According to rVV10, C6H7BrO3 (space group P1) has a formation energy per atom of -0.28 eV atom⁻¹. According to HSE06, Zn4P (space group Pm-3m) (remark: doubtful: it includes the strain energy of another functional's geometry) has a formation energy per atom of 0.43 eV atom⁻¹. At the optPBE-vdW level, Sc7Pd2Te2 (space group Imm2) (remark: doubtful: it includes the strain energy of another functional's geometry) shows a formation energy per atom of -0.77 eV atom⁻¹. At the OFR2 level, Sr3Hg2Sn2 (space group Immm) (remark: doubtful: it includes the strain energy of another functional's geometry) shows a formation energy per atom of -0.60 eV atom⁻¹. At the MACE-MPA-0 (machine-learned potential) level, ordered Ba0.5Sr0.5Al2O2Se2 (space group C222) shows a formation energy per atom of -2.01 eV atom⁻¹. According to PBEsol, CoPtNi2Cu4 (space group I4mm) has a formation energy per atom of 0.05 eV atom⁻¹. According to TM, Fe6PtPdNi2 (space group P4mm) (remark: doubtful: it includes the strain energy of another functional's geometry) has a formation energy per atom of -0.03 eV atom⁻¹. According to PBEsol, Sr2CoSbO6 (space group I4/m) (remark: not the ground state) has a formation energy per atom of -1.99 eV atom⁻¹.